formula; symmetry; system; method; remark; result
W; Im-3m; ordered alloy with V on 1 of 16 W sites, neutral W15V cell of symmetry Pm-3m, in tension along [100], other stresses relaxed; r²SCAN; -; "σ_true (tension, ε = 15%) 32.7 GPa; σ_true (tension, ε = 17.5%) 33.1 GPa; σ_true (tension, ε = 18.8%) 32.8 GPa; σ_true (tension, ε = 20%) 31.9 GPa"
scandium trialuminide; Pm-3m; L12 structure, under a constant hydrostatic tension of 2 GPa, in tension along [111], other stresses relaxed, stress and strain counted from the hydrostatic state; GGA-PBEsol; -; "σ_true (tension, ε = 1%) 1.66 GPa; σ_true (tension, ε = 2.5%) 3.88 GPa; σ_true (tension, ε = 5%) 6.93 GPa; σ_true (tension, ε = 7.5%) 9.33 GPa; σ_true (tension, ε = 10%) 11.3 GPa; σ_true (tension, ε = 12.5%) 12.7 GPa"
boron arsenide; F-43m; in tension along [210], other stresses relaxed; GGA-PBEsol; -; "σ_true (tension, ε = 15%) 30.1 GPa; σ_true (tension, ε = 17.5%) 32.4 GPa; σ_true (tension, ε = 20%) 34.0 GPa; σ_true (tension, ε = 22.5%) 34.7 GPa; σ_true (tension, ε = 25%) 34.5 GPa; σ_true (tension, ε = 27.5%) 33.9 GPa"
ruthenium dioxide; P42/mnm; rutile-type structure, in tension along [110], other stresses relaxed; r²SCAN; "run without spin, though a magnetic state lies lower at the highest stress; past the first instability in r2SCAN"; "σ_true (tension, ε = 5%) 19.8 GPa; σ_true (tension, ε = 6.2%) 23.5 GPa; σ_true (tension, ε = 7.5%) 26.5 GPa; σ_true (tension, ε = 8.8%) 28.3 GPa; σ_true (tension, ε = 9.4%) 28.4 GPa"
hafnium carbide; Fm-3m; in tension along [111], other stresses relaxed; r²SCAN; -; "σ_true (tension, ε = 1%) 4.51 GPa; σ_true (tension, ε = 2.5%) 11.3 GPa; σ_true (tension, ε = 5%) 22.3 GPa; σ_true (tension, ε = 7.5%) 32.9 GPa; σ_true (tension, ε = 10%) 42.7 GPa; σ_true (tension, ε = 12.5%) 51.8 GPa"
Ru; P63/mmc; ordered alloy with W on 1 of 16 Ru sites, neutral Ru15W cell of symmetry P-6m2, in tension along [0001], other stresses relaxed; RPBE; -; "σ_true (tension, ε = 1%) 5.14 GPa; σ_true (tension, ε = 2.5%) 12.3 GPa; σ_true (tension, ε = 5%) 22.9 GPa; σ_true (tension, ε = 7.5%) 31.8 GPa; σ_true (tension, ε = 10%) 38.6 GPa; σ_true (tension, ε = 11.2%) 40.9 GPa"
tantalum trialuminide; I4/mmm; D022 structure, under a constant hydrostatic tension of 2 GPa, in tension along [001], other stresses relaxed, stress and strain counted from the hydrostatic state; RPBE; past the first instability in r2SCAN; "σ_true (tension, ε = 15%) 23.3 GPa; σ_true (tension, ε = 17.5%) 24.7 GPa; σ_true (tension, ε = 20%) 25.6 GPa; σ_true (tension, ε = 22.5%) 26.0 GPa; σ_true (tension, ε = 25%) 25.9 GPa; σ_true (tension, ε = 27.5%) 25.5 GPa"
pentatitanium trisilicide; P63/mcm; Mn5Si3-type structure, in tension along [2-1-10], other stresses relaxed; RPBE; -; σ_true (tension, ε = 22.5%) 24.2 GPa
rhodium silicide; P213; B20 structure, in tension along [100], other stresses relaxed; RPBE; -; "σ_true (tension, ε = 6.2%) 5.21 GPa; σ_true (tension, ε = 7.5%) 4.93 GPa"
aluminum arsenide; F-43m; under a constant hydrostatic pressure of 8 GPa, in tension along [100], other stresses relaxed, stress and strain counted from the hydrostatic state; r²SCAN; -; "σ_true (tension, ε = 1%) 0.83 GPa; σ_true (tension, ε = 2.5%) 2.15 GPa; σ_true (tension, ε = 5%) 4.60 GPa; σ_true (tension, ε = 7.5%) 7.28 GPa; σ_true (tension, ε = 10%) 10.2 GPa; σ_true (tension, ε = 12.5%) 13.2 GPa"
molybdenum; Im-3m; periodically ordered alloy containing 1 Ag_Mo per 16 Mo lattice sites, neutral Mo15Ag cell of symmetry Pm-3m, in tension along [100], other stresses relaxed; RPBE; -; "σ_true (tension, ε = 1%) 2.78 GPa; σ_true (tension, ε = 2.5%) 6.62 GPa; σ_true (tension, ε = 5%) 12.2 GPa; σ_true (tension, ε = 7.5%) 16.5 GPa; σ_true (tension, ε = 10%) 19.3 GPa; σ_true (tension, ε = 11.2%) 19.8 GPa"
WSe2; P63/mmc; 2H polytype, in tension along [0001], other stresses relaxed; optB88-vdW; -; "σ_true (tension, ε = 5%) 1.26 GPa; σ_true (tension, ε = 7.5%) 1.49 GPa; σ_true (tension, ε = 8.8%) 1.55 GPa; σ_true (tension, ε = 10%) 1.59 GPa"